Computed values

At the r2SCAN level, LiLaMg2 in P4/nmm shows a λ⟨ω²⟩ of 68 meV² and an ω_log (r2SCAN) of 12.0 meV.

According to r2SCAN, Fe5AlSi4 in P4/mmm has a λ⟨ω²⟩ of 113 meV² and an Allen-Dynes logarithmic average frequency ωln (r2SCAN, any SOC correction included) of 30.8 meV.